Computed values

formula & space group & system & method & remark & result \\
\hline
HfZrSnN & P-6m2, no. 187 & - & rev-vdW-DF2 & - & density of states N(E) averaged over approximately E$_F$ ± 0.4 eV 0.441 states/eV per atom \\
UCu$_2$As$_2$ & P-3m1, no. 164 & Sn$_{\mathrm{As}}$ center, substitution level 1/18 & GGA-PBEsol & - & density of states N(E) averaged over approximately E$_F$ ± 0.4 eV 1.065 states/eV per atom; spin polarization ratio near the Fermi energy 84.08 %; cell spin magnetic moment 17.02 Bohr magnetons; largest atomic spin magnetic moment 1.790 Bohr magnetons \\
Sn$_3$CuO$_4$ & - & F$_{\mathrm{O}}$ center (next to 4 Sn) in a sheet, substitution level 1/16 & r²SCAN & - & density of states N(E) averaged over approximately E$_F$ ± 0.4 eV 0.145 states/eV per atom \\
LaPdMnGe$_2$ & I-4m2, no. 119 & - & r²SCAN & - & density of states N(E) averaged over approximately E$_F$ ± 0.4 eV 0.352 states/eV per atom; spin polarization ratio near the Fermi energy 6.44 %; largest atomic spin magnetic moment 3.985 Bohr magnetons \\
Ti$_6$Ni$_7$ & R-3m, no. 166 & - & HSE12s & - & density of states N(E) averaged over approximately E$_F$ ± 0.4 eV 0.706 states/eV per atom \\
Sc$_3$CoCu$_2$ & Cmmm, no. 65 & W$_{\mathrm{Sc}}$ center (8-fold site), W doping level: 8.33% & HSE12 & - & density of states N(E) averaged over approximately E$_F$ ± 0.4 eV 0.472 states/eV per atom; spin polarization ratio near the Fermi energy 5.22 %; cell spin magnetic moment 1.796 Bohr magnetons; largest atomic spin magnetic moment 1.715 Bohr magnetons \\
W$_3$MoCrN$_5$ & P3m1, no. 156 & - & GGA-PBEsol & - & density of states N(E) averaged over approximately E$_F$ ± 0.4 eV 0.616 states/eV per atom \\
TaRe$_3$S$_4$Te$_4$ & R3m, no. 160 & vanadium substitutional on Ta, substitution level 1/4 & GGA-PBEsol & - & density of states N(E) averaged over approximately E$_F$ ± 0.4 eV 0.419 states/eV per atom \\
TaNb$_4$CN$_4$ & I4mm, no. 107 & neutral V$_{\mathrm{Nb}}$ center (site 1 of 4), simulation box of 50 atoms & r²SCAN+SOC & doubtful: the average over energy may be far from the value at the Fermi level itself, and can even change the other way & density of states N(E) averaged over approximately E$_F$ ± 0.4 eV 0.352 states/eV per atom \\
Ba$_2$TiFeO$_6$ & Fm-3m, no. 225 & Mo$_{\mathrm{Ti}}$ center, substitution level 1/4 & r²SCAN & - & density of states N(E) averaged over approximately E$_F$ ± 0.4 eV 0.131 states/eV per atom; spin polarization ratio near the Fermi energy 88.14 %; cell spin magnetic moment 18 Bohr magnetons; largest atomic spin magnetic moment 3.806 Bohr magnetons \\
Nb2IrPdSi2 & Pmc21 & - & HSE & - & density of states N(E) averaged over approximately E$_F$ ± 0.4 eV 0.368 states/eV per atom \\
Sr4Cr3O10 & I4/mmm & N substituting for O (site 2 of 4), 5% N & GGA-PBEsol & not the ground state & density of states N(E) averaged over approximately E$_F$ ± 0.4 eV 0.435 states/eV per atom; spin polarization ratio near the Fermi energy 76.01 %; cell spin magnetic moment 10.61 Bohr magnetons; largest atomic spin magnetic moment 1.684 Bohr magnetons \\
Mg$_4$Sc$_3$Ag & P4/mmm, no. 123 & Ti$_{\mathrm{Sc}}$ center (14-fold site), substitution level 1/12 & HISS & doubtful: the cells may be in different spin or electronic states, so their differences needn't come from the stated change & density of states N(E) averaged over approximately E$_F$ ± 0.4 eV 0.461 states/eV per atom \\
Sr2Au4Ga3Al & P-4m2 & neutral Ga vacancy (5-fold site), 30-atom cell & rev-vdW-DF2 & - & density of states N(E) averaged over approximately E$_F$ ± 0.4 eV 0.451 states/eV per atom \\
rhombohedral antimony & R-3m, no. 166 & - & GGA-PBEsol & doubtful & density of states N(E) averaged over approximately E$_F$ ± 0.4 eV 0.185 states/eV per atom \\
Ni$_2$InSn & Pmm2, no. 25 & neutral Ni$_{\mathrm{Sn}}$ center (site 2 of 3), simulation box of 24 atoms & HSEsol & - & density of states N(E) averaged over approximately E$_F$ ± 0.4 eV 0.247 states/eV per atom; spin polarization ratio near the Fermi energy 7.47 %; cell spin magnetic moment 4.315 Bohr magnetons; largest atomic spin magnetic moment 1.484 Bohr magnetons \\
Sr$_2$PdZnAl$_6$ & R-3, no. 148 & Si$_{\mathrm{Al}}$ center, substitution level 1/24 & r²SCAN & - & density of states N(E) averaged over approximately E$_F$ ± 0.4 eV 0.277 states/eV per atom \\
1T-tantalum disulfide & P-3m1, no. 164 & Cr$_{\mathrm{Ta}}$ center, substitution level 1/9 & optB86b-vdW & - & density of states N(E) averaged over approximately E$_F$ ± 0.4 eV 0.442 states/eV per atom; spin polarization ratio near the Fermi energy -6.04 %; cell spin magnetic moment 2.196 Bohr magnetons; largest atomic spin magnetic moment 2.324 Bohr magnetons \\
La$_2$Ir$_4$CuSi$_3$ & P-4m2, no. 115 & neutral V$_{\mathrm{Si}}$ center (5-fold site), simulation box of 30 atoms & HSE & - & density of states N(E) averaged over approximately E$_F$ ± 0.4 eV 0.352 states/eV per atom \\
MnCoO$_4$ & Imma, no. 74 & - & DFT-LDA & - & density of states N(E) averaged over approximately E$_F$ ± 0.4 eV 0.767 states/eV per atom; spin polarization ratio near the Fermi energy -20.81 %; largest atomic spin magnetic moment 2.633 Bohr magnetons \\
MgScPt$_6$ & P4/mmm, no. 123 & - & HSEsol & - & density of states N(E) averaged over approximately E$_F$ ± 0.4 eV 0.554 states/eV per atom \\
LiBa$_3$Nb$_2$O$_9$ & P-3m1, no. 164 & neutral V$_{\mathrm{Ba}}$ center (site 1 of 2), simulation box of 45 atoms & r²SCAN & - & density of states N(E) averaged over approximately E$_F$ ± 0.4 eV 0.731 states/eV per atom \\
CaPt2O4 & P42/mmc & neutral Pt-on-Ca antisite, 28-atom cell & HSE & - & density of states N(E) averaged over approximately E$_F$ ± 0.4 eV 0.356 states/eV per atom \\
Nb4Mo3Rh & Pmmm & Hf substituting for Nb (next to 4 Mo and 4 Rh), 1 in 16 & HSE & - & density of states N(E) averaged over approximately E$_F$ ± 0.4 eV 0.484 states/eV per atom \\
Y$_8$BTe$_4$S$_3$ & R-3m, no. 166 & - & GGA-PBEsol & - & density of states N(E) averaged over approximately E$_F$ ± 0.4 eV 0.328 states/eV per atom \\
Pd$_4$Cu$_3$As & I4/mmm, no. 139 & neutral V$_{\mathrm{Cu}}$ center (next to 4 As, 2 Cu and 8 Pd), simulation box of 32 atoms & HSE & - & density of states N(E) averaged over approximately E$_F$ ± 0.4 eV 0.284 states/eV per atom \\
Ta$_6$WC$_7$ & C2/m, no. 12 & - & HLE17 & - & density of states N(E) averaged over approximately E$_F$ ± 0.4 eV 0.384 states/eV per atom \\
delta-Pd$_2$Al$_3$ & P-3m1, no. 164 & Tl$_{\mathrm{Al}}$ center (11-fold site), substitution level 1/27 & HSEsol & - & density of states N(E) averaged over approximately E$_F$ ± 0.4 eV 0.205 states/eV per atom \\
ScNb2Si2 & P4/mbm & neutral Si vacancy, 30-atom cell & rMS-RPBEl & - & density of states N(E) averaged over approximately E$_F$ ± 0.4 eV 0.660 states/eV per atom \\
TaRh$_4$Al$_5$ & P4/mmm, no. 123 & Ge$_{\mathrm{Al}}$ center (site 1 of 3), substitution level 1/20 & HSE & - & density of states N(E) averaged over approximately E$_F$ ± 0.4 eV 0.255 states/eV per atom \\
Sr$_2$AgAuBi$_2$ & P-4m2, no. 115 & - & GGA-PBEsol & - & density of states N(E) averaged over approximately E$_F$ ± 0.4 eV 0.127 states/eV per atom; Voigt–Reuss–Hill shear modulus 21.02 GPa; E$_{Hill}$ 55.03 GPa; SrAuBi–SrAgBi mixing energy (F-43m endmembers as reference) 2.189 meV atom⁻¹; polycrystalline Poisson's ratio ν (Hill average) 0.309; speed of sound (longitudinal, polycrystalline) 2.998 km/s \\
ZrTiTe4 & P2/m & - & DFT-LDA & - & density of states N(E) averaged over approximately E$_F$ ± 0.4 eV 0.477 states/eV per atom \\